Simulation summary

Q: What does HSE06-D3(BJ)//r²SCAN+rVV10 give for the etch step (*Ge)GeF3 + H2O(g) → *GeH + GeF3(OH)(g) (H2O breaking the last Ge-Ge back bond; once the site has reacted with 2 F2) on F-terminated Ge(100)-(2×1) (one F per dimer atom) (1.28 nm² slab model) (remark: its k-points omit Γ, so the gap may be too wide; may include the relief of strain in an etched pit; other bonds change too)?
A: The calculated electronic band gap of the thin slab model at the end of the step, including surface states, with any evolved gas removed is 1.85 eV, the vacuum-referenced energy of the slab's highest occupied state after reaction and desorption of any volatile product is -7.59 eV and the E$_{LUMO}$ − E$_{vac}$ of the slab (after the step, any gaseous product desorbed) is -5.75 eV.